Calculated properties

SnSiS₂Se₂ [C2], chlorine substitutional on selenium, 10% Cl by DFT (PBE) -> M_tot per cell 1 μ_B, largest on-site spin moment 0.321 μ_B
YSi₂TaO₈ [I4̄], neutral silicon vacancy defect (site 1 of 2), 24-atom cell by WC -> M_tot per cell 4 μ_B, largest on-site spin moment 0.430 μ_B
SnMoS₄ [P6̄m2], indium substitutional on tin, 25% In by PBE0 (remark: doubtful) -> M_tot per cell 0.000 μ_B, largest on-site spin moment 0.000 μ_B
ordered Ga₀.₅Al₀.₅N [R3̄m], neutral aluminum vacancy defect, 32-atom cell by HSE06 hybrid DFT (remark: doubtful) -> M_tot per cell 0.500 μ_B, largest on-site spin moment 0.283 μ_B
alpha-cristobalite SiO2 [P41212], neutral Si vacancy, 24-atom cell by DFT (PBEsol) -> M_tot per cell 4 μ_B, largest on-site spin moment 0.727 μ_B
InAl₂P₂As [P3m1], selenium substitutional on phosphorus (next to 1 Al and 3 In), 1 in 8 by PBE+D3(BJ) (remark: doubtful) -> M_tot per cell 0.368 μ_B, largest on-site spin moment 0.033 μ_B
pyrite-type CdSe2 [Pa-3], I substituting for Se, 1 in 16 by DFT (PBEsol) -> M_tot per cell 0.999 μ_B, largest on-site spin moment 0.351 μ_B
Ba₂RuSnO₆ [P4/mmm], antimony substitutional on tin, 1 in 4 by r2SCAN meta-GGA (remark: doubtful) -> M_tot per cell 7.322 μ_B, largest on-site spin moment 1.052 μ_B
Y₂ScInN₄ [I4/mmm], neutral indium vacancy defect, 32-atom cell by r2SCAN meta-GGA (remark: doubtful: the moment doesn't fit the electron count, so bands are partly filled on this k-mesh) -> M_tot per cell 2.259 μ_B, largest on-site spin moment 0.273 μ_B
xenotime-type lutetium orthophosphate, neutral lutetium vacancy defect, 36-atom cell by DFT (PBEsol) -> M_tot per cell 3 μ_B, largest on-site spin moment 0.309 μ_B
CdMg3F8 [C2/m], O substituting for F (site 3 of 3), 6.25% O by r2SCAN meta-GGA -> M_tot per cell 1 μ_B
HfSnSi₂O₈ [I4̄m2], boron substitutional on silicon (site 1 of 2), 1 in 6 by DFT (PBE) -> M_tot per cell 0.999 μ_B, largest on-site spin moment 0.185 μ_B
SrZrNb₂O₈ [C2], neutral zirconium antisite on the niobium site (site 1 of 2), 24-atom cell by DFT (PBE) -> M_tot per cell 0.994 μ_B, largest on-site spin moment 0.136 μ_B
SrCaTi₂O₆ [I4̄2m], neutral titanium antisite on the strontium site, 40-atom cell by DFT (PBE) (remark: doubtful: the moment doesn't fit the electron count, so bands are partly filled on this k-mesh) -> M_tot per cell 1.507 μ_B, largest on-site spin moment 0.984 μ_B
monoclinic Li₂MnO₃, fluorine substitutional on oxygen (site 2 of 2), 1 in 18 by DFT (PBEsol) -> M_tot per cell 1 μ_B, largest on-site spin moment 2.880 μ_B
titania [Imma], vanadium substitutional on titanium, under +3% of biaxial strain in the (100) plane, 1 in 10 by DFT (PBEsol) -> M_tot per cell 1 μ_B, largest on-site spin moment 0.673 μ_B
GeTiO₃, antimony substitutional on germanium in a sheet, 25% Sb by DFT-LDA -> M_tot per cell 1 μ_B, largest on-site spin moment 0.335 μ_B
Sn₂GeSi₃N₈ [Pm], aluminum substitutional on silicon (site 3 of 3), 1 in 6 by DFT (PBE) (remark: doubtful: the moment doesn't fit the electron count, so bands are partly filled on this k-mesh) -> M_tot per cell 0.755 μ_B, largest on-site spin moment 0.134 μ_B
HgZn₅SeTe₅ [P3m1], lithium substitutional on zinc (site 2 of 5), 1 in 15 by RPBE (remark: doubtful) -> M_tot per cell 0.308 μ_B, largest on-site spin moment 0.063 μ_B
Ba₃GeO₅ [I4/mcm], neutral barium vacancy defect (8-fold site), 36-atom cell by DFT-LDA (remark: doubtful) -> M_tot per cell 2 μ_B
Al₃PAs₂ [P3m1], germanium substitutional on phosphorus, 1 in 4 by DFT (PBEsol) (remark: doubtful) -> M_tot per cell 0.235 μ_B, largest on-site spin moment 0.042 μ_B
ScGaAlN₃ [P3m1], silicon substitutional on gallium (site 2 of 2), 1 in 6 by DFT (PBE) (remark: doubtful: the moment doesn't fit the electron count, so bands are partly filled on this k-mesh) -> M_tot per cell 0.875 μ_B, largest on-site spin moment 0.156 μ_B
GeSi2N4 [Pm], C substituting for N (site 4 of 8), 1 in 16 by DFT (PBEsol) -> M_tot per cell 1 μ_B, largest on-site spin moment 0.367 μ_B
ordered Ga₁.₅Al₀.₅O₃ [R3], zinc substitutional on gallium (site 1 of 3), 1 in 12 by DFT (PBEsol) -> M_tot per cell 0.998 μ_B, largest on-site spin moment 0.107 μ_B
ordered AlAs₀.₅P₀.₅ [P4̄m2], neutral phosphorus vacancy defect, 64-atom cell by DFT-LDA (remark: doubtful: the moment doesn't fit the electron count, so bands are partly filled on this k-mesh) -> M_tot per cell 0.861 μ_B, largest on-site spin moment 0.035 μ_B
IGZO [R3m], cadmium substitutional on gallium, 1 in 4 by r2SCAN meta-GGA -> M_tot per cell 0.996 μ_B, largest on-site spin moment 0.254 μ_B
α-silicon nitride [P31c], antimony substitutional on silicon (site 2 of 2), 1 in 12 by PBE+D3(BJ) -> M_tot per cell 1 μ_B, largest on-site spin moment 0.136 μ_B
CeAgZnAs₂ [P3m1], aluminum substitutional on zinc, 1 in 6 by DFT (PBE) (remark: doubtful: the moment doesn't fit the electron count, so bands are partly filled on this k-mesh) -> M_tot per cell 6.778 μ_B, largest on-site spin moment 0.962 μ_B
3C-silicon carbide [F4̄3m], neutral silicon vacancy defect, 32-atom cell by PBE+D3(BJ) -> M_tot per cell 2 μ_B, largest on-site spin moment 0.216 μ_B
bismuth niobate [P2/c], molybdenum substitutional on niobium, 1 in 4 by DFT (PBE) -> M_tot per cell 1 μ_B
MgCoGeO₄ [Imma], tin substitutional on germanium, 1 in 4 by DFT (PBEsol) -> M_tot per cell 0.000 μ_B, largest on-site spin moment 2.316 μ_B
NaSnP [Cmc2₁], silicon substitutional on phosphorus, under +1% of biaxial strain in the (10-10) plane (on the ordered crystal's own axes), 1 in 8 by DFT (PBEsol) (remark: doubtful) -> M_tot per cell 0.005 μ_B, largest on-site spin moment 0.000 μ_B